First-principles data

| Compound | Theory | Remark | Result |
|---|---|---|---|
| PtSn contact on GaAs(100) | r2SCAN with HSE06 band edges | this method failed its lab check | Φ_Bn 0.76 eV; Φ_Bp 0.47 eV |
| AlAs/Al0.8125Ga0.1875As heterojunction, strained to GaAs (001) | HSE06 + spin-orbit coupling | - | conduction band step from AlAs to Al0.8125Ga0.1875As 0.108 eV; valence band step from Al0.8125Ga0.1875As to AlAs -0.112 eV; calculated energy gap of AlAs 1.971 eV; calculated energy gap of Al0.8125Ga0.1875As 1.967 eV |